DFT results

Crystal  Case  Method  Remark  Result
an antiparallel bilayer of H-WTe2 on PtS2 midway between AbC AcA and AbC BaB stacking  sites lettered from the bottom, anions in capitals, strained to a common lattice  LDA  not checked against measurements  energy relative to AbC AcA stacking 49.90 meV per unit cell; interlayer spacing d (between the facing atomic planes) 3.133 Å; electrostatic potential of the top vacuum region relative to the bottom one 361.8 mV
an antiparallel bilayer of H-WTe2 on HfS2 midway between AbC AcA and AbC BaB stacking  sites lettered from the bottom, anions in capitals, strained to a common lattice  HSE06-D3(BJ) on r2SCAN+rVV10 geometries  not checked against measurements; rough, as the gap is nearly or fully closed; sensitive to the layer spacing, which this method didn't relax  energy relative to AbC AcA stacking 45.23 meV per unit cell